First-principles data

When WCl6 adsorbed on bare Si(100), with buckled dimers (p(2×2)) (coverage 0.85 per nm², intact) is calculated with ωB97M-V//r2SCAN+rVV10 (remark: the same calculation in r2SCAN+rVV10 missed its lab check; partly dissociated, with a bond stretched by over 18%; at best metastable, as a reacted form is lower in r2SCAN+rVV10), the Ead (negative values indicate attraction to the surface) is -4.62 eV.

When atomic O adsorbed on bare α-quartz SiO2(0001), closed by siloxane bridges (surface coverage 0.70 /nm²) is calculated with RPBE-D3//r2SCAN+rVV10 (remark: not checked against measurements), the Ead (negative values indicate attraction to the surface) is -0.10 eV and the E_ads (vs. ½ O2) is 2.79 eV.

When PH3 adsorbed at aminated monoclinic HfO2(001) (bridging NH2: 3.8 nm⁻², bridging OH: 3.8 nm⁻²) (coverage 0.95 × 10¹⁴ cm⁻², molecular state) is calculated with rev-vdW-DF2//r2SCAN+rVV10 (remark: not checked against measurements; the surface is metastable, as it has a lower form), the Ead (negative values indicate attraction to the surface) is -0.41 eV.

We ran vdW-DF2 on N2H4 on the Ru(0001) surface covered by one monolayer of H occupying fcc threefold hollows (coverage 0.99 × 10¹⁴ cm⁻², molecular state) (remark: not checked against measurements) and found that its Ead (negative values indicate attraction to the surface) is -0.40 eV.

When RuO4 adsorbed on amorphous Si3N4 with 4.3 NH2 and 4.3 NH per nm² (coverage 0.86 × 10¹⁴ cm⁻², molecular state) is calculated with RPBE-D3//r2SCAN+rVV10 (remark: not checked against measurements; one small patch, and a learned potential made the glass; the surface is metastable, as it has a lower form; a bond of the surface opens), the Ead (negative values indicate attraction to the surface) is -0.77 eV.

When SiCl3F/C49-TiSi2(021) (Si-terminated, a < c < b) is calculated with rev-vdW-DF2 (remark: this method missed its lab check), the adsorption energy, with more negative values meaning stronger binding is -0.34 eV and the E_form using HF, SiH4, HCl and H2 gases as references is -3.98 eV.

We ran optB88-vdW//rev-vdW-DF2 on CpH adsorbed on Ir(211) (remark: the same calculation in rev-vdW-DF2 missed its lab check) and found that its adsorption energy, with more negative values meaning stronger binding is -3.20 eV and its formation energy relative to CH4(g) and H2(g) is 2.77 eV.

When SiH2I2 adsorbed on bare α-Al2O3(0001) (coverage 0.73 per nm², intact) is calculated with RPBE-D3//r2SCAN+rVV10 (remark: not checked against measurements; at best metastable, as a reacted form is lower in r2SCAN+rVV10), the Ead (negative values indicate attraction to the surface) is -1.36 eV.

We ran rev-vdW-DF2 on MoCl4 on Mo(110) (remark: this method missed its lab check; some starts fell apart, so it may be short-lived) and found that its adsorption energy, with more negative values meaning stronger binding is -5.74 eV and its ΔEf (vs. Mo(s), HCl(g), H2(g)) is -6.21 eV.

We ran rev-vdW-DF2//r2SCAN+rVV10 on HfCp(NMe2)3 adsorbed on a free monolayer of MoS2 (coverage 0.72 × 10¹⁴ cm⁻², molecular state) (remark: not checked against measurements) and found that its Ead (negative values indicate attraction to the surface) is -0.71 eV.

We ran optB88-vdW//rev-vdW-DF2 on Al(CH3CH(CH2)CH3)2(EtCp) adsorbed on Al-terminated RuAl(100) (remark: the same calculation in rev-vdW-DF2 missed its lab check) and found that its adsorption energy, with more negative values meaning stronger binding is -2.12 eV and its ΔEf (vs. Al(s), CH4(g), H2(g)) is 9.70 eV.